Calculated properties

Formula; Symmetry; Case; Functional; Remark; Result
densified a-SiO2; -; one Cl2 molecule; transition-state theory on r2SCAN on r2SCAN+rVV10 geometries; "not checked against measurements; the glass is a bond-switching model; for the intact gas, which may also react with the glass; uncertain by an order of magnitude or more; a real film may be far more permeable; in some cells a lower path may be missing"; "dilute-gas permeability at 25 °C (log10 of the value in mol/(m s Pa), median of 5 cells) -81.6; dilute-gas permeability at 200 °C (log10 of the value in mol/(m s Pa), median of 5 cells) -57.6; dilute-gas permeability at 400 °C (log10 of the value in mol/(m s Pa), median of 5 cells) -45.4; dilute-gas permeability at 900 °C (log10 of the value in mol/(m s Pa), median of 5 cells) -32.9"
surface-hydroxylated (0001) α-Al2O3 (areal density of bridging OH = 15.3 nm⁻²); -; "Ga atom (in C4H10Ga; bonded to 2 C, and to 2 O of the surface) of the adsorbed product of the step O-H* + GaEt3 → O-GaEt2* + C2H6, adsorbate coverage of 0.73 per nm²"; PBEsol ΔSCF on r2SCAN+rVV10 geometries; "its lab check passed, but had no case like this; its calibration, in a metal, may not carry over; the product may have lower forms"; Ga 2p3/2 core-level binding energy (CLBE, from the surface's pre-adsorption vacuum level, aligned to one measured peak) 1120.58 eV
unimolecular decomposition HC3N⁻ → H + NCCC⁻ in vacuum; -; parent molecule: cyanoacetylene; ωB97M-V//ωB97X-D3(BJ); not checked against measurements; dissociation energy (T = 0 K) 1.56 eV
O-site vacancy in amorphous quaternary In–Ga–Zn–O, In:Ga:Zn = 5:1:6; -; EF = E_CBM, μ = ½E(O2); r²SCAN; "a learned potential made the glass; not checked against measurements"; "sample-to-sample standard deviation of the lowest-energy-site formation energy, charge state +2 0.32 eV; sample-to-sample standard deviation of the lowest-energy-site formation energy, charge state 0 0.18 eV"
dissociation of adsorbed SiH3Br into SiH3* and Br* on Si-terminated t-MoSi2(112) (tetragonal); -; -; RPBE//rev-vdW-DF2; the reactant is unbound in this method, so this means little; transition-state energy relative to the adsorbed reactant 0.39 eV
an SnS-type monolayer of SnS; -; at +4% strain along the zigzag axis with the other axis held, relaxed from a polar start; HSE06 on r2SCAN+rVV10 geometries; not checked against measurements; "E_VBM(Γ) − E_vac (top side) -5.231 eV; conduction band minimum relative to the vacuum above (at 0.79 of the way from Γ to X) -2.932 eV"
amorphous In-Ga mixed oxide with a molar In-to-Ga ratio of 3:1; -; O atom (neighbours Ga at 1.89 Å (which has 4 O), In at 2.29 Å (5 O), In at 2.34 Å (5 O), In at 2.36 Å (6 O)), sample 2, generated by quenching, no defect introduced, smeared by 1 eV, energy axis anchored to the peak position measured for ZnO; r2SCAN with a full core hole; "not checked against measurements; a learned potential made the glass"; "peak absorption cross section at the oxygen K edge (1st peak out of 2) 1.16 Mb; oxygen K-edge photoabsorption cross section at peak 2 of 2 0.81 Mb"
first transition state in the aqueous cleavage of the Si-O bond of SiH3-OH by HF; -; "3 further explicit waters, etchant at 1 mol/L, associative path; at this point: Si-F forms and 2 H transfers"; B3LYP-D4/C-PCM; -; "Si-O bond distance (bond to the leaving group) 1.785 Å; magnitude of the imaginary frequency ν‡ 565 cm⁻¹; forming Si–F bond distance 1.916 Å; ∠(incoming group···central atom–leaving group) 173 °"
pair of neutral K and Mn atoms in vacuum; -; lowest electronic state found, relative to the separated-atom limit; scalar-relativistic CCSD(T); not checked against measurements; "potential energy of interaction with the atoms 1.8 Å apart 5.601 eV; potential energy of interaction with the atoms 2.4 Å apart 1.716 eV; potential energy of interaction with the atoms 2.6 Å apart 1.011 eV; potential energy of interaction with the atoms 2.8 Å apart 0.533 eV; potential energy of interaction with the atoms 3 Å apart 0.227 eV; potential energy of interaction with the atoms 3.25 Å apart 0.014 eV"
cubic diamond (C); -; substitutional molybdenum, net spin moment: 2 μB for charge 0, 1 μB for charge -1; HSE06; such values missed their lab check; "energy released on relaxing charge state 0 from the equilibrium geometry of charge state -1 to its own 0.03 eV; SHR in charge state 0, from the geometry of charge state -1 0.33; effective phonon energy at charge 0, 0/-1 configuration coordinate 83 meV; energy released on relaxing charge state -1 from the equilibrium geometry of charge state 0 to its own 0.03 eV; SHR in charge state -1, from the geometry of charge state 0 0.33; effective phonon energy at charge -1, 0/-1 configuration coordinate 83 meV"
B4 ZnO; -; oxygen interstitial, charge 0, C1 but nearly Cs symmetry, local vibrational mode: the highest of 4, mainly a stretch of O-O; r²SCAN; -; "squared amplitude of the normalized mass-weighted eigenvector on one O atom at a distance of 1.47 Å from the defect O 0.51; fractional contribution of the defect's oxygen atom to the kinetic energy of the mode 0.49; inclination to the c axis of the motion of the oxygen atom in the defect 49 °"
gaseous TaCl4(NSi2H6)⁺; -; doublet, cation of: tetrachloro(disilylamido)tantalum; ωB97X-D3(BJ); -; largest ∠Cl–Ta–N 142 °
SnF4(s); I4/mmm; etch reaction SnF4(s) + HCOOH(g) → SnF3(HCOO)(g) + HF(g); r2SCAN+rVV10; -; overall reaction energy, normalized per atom removed 1.89 eV
amorphous-phase InGaZnO4; -; "Zn atom (neighbours O at 1.86, 1.88 and 1.91 Å; nearest metal Zn at 2.74 Å; 2.52 Å from the defect) at an O vacancy (charge +2; the missing O was bonded to 1 In, 1 Ga and 2 Zn; nearest metals Zn at 1.9 Å, Ga at 2.1 Å, Zn at 2.5 Å, In at 3.0 Å and Ga at 3.1 Å)"; HSE06 on r2SCAN geometries; "such values missed their lab check; a learned potential made the glass"; "⁶⁷Zn quadrupole coupling C_Q (eQV_zz/h) 56.4 MHz; quadrupolar asymmetry parameter ηQ 0.33"
Mo(110) (clean surface); -; "surface Mo atom (bonded to 10 Mo, and to C and O of the adsorbate; level with the adsorbate-free surface's top heavy atom; one of 6 alike) beside the adsorbed product of the step Mo(CO)6 → Mo(CO)5* + CO*, adsorbate coverage of 0.89 per nm²"; r2SCAN+rVV10; the product may have lower forms; "shortest Mo–Mo bond length 2.63 Å; maximum Mo–Mo bond length 3.19 Å; r(Mo_surf–C_ads) 2.34 Å; r(Mo_surf–O_ads) 2.34 Å"
beta-Si3N4; P63/m; O on N's site next to a vacancy of N, charge -1, spin 1/2, on the N site with 3 Si at a mean 1.73 Å and the N site with 3 Si at a mean 1.74 Å, about Cs symmetry, nucleus: Si with 3 N at 1.73 to 1.78 Å and 1 Si at 2.33 Å, 2.33 Å from the atom with the most spin, mean of 2 alike; HSE06; the isotropic part lacks core polarization; "isotropic HFCC of ²⁹Si 34.3 MHz; ²⁹Si dipolar hyperfine coupling T (A∥ = a_iso + 2T) -2.95 MHz"